MoSSe, atomically thin sheet, biaxially strained in plane by -2% by Stillinger-Weber (force field) => lowest optical phonon at the zone centre (negative if imaginary) 134.8 cm⁻¹
Au2RbKO4 (space group Amm2) by MACE-MPA-0+D3(BJ) (machine-learned potential) (remark: doubtful: it relaxed to a cell whose proportions differ from the given one's by over 8%) => volume 20.3 Å³/atom
HfTi3Si8 (space group Pmm2) by DFT-PBEsol => calculated band gap 0.00 eV
Ce2AsO2 (space group I4/mmm) by DFT-PBE => density of states within about 0.2 eV of the Fermi level 1.843 states/eV per atom, spin polarisation near the Fermi level 91.23 %, largest spin moment on one atom 0.428 μB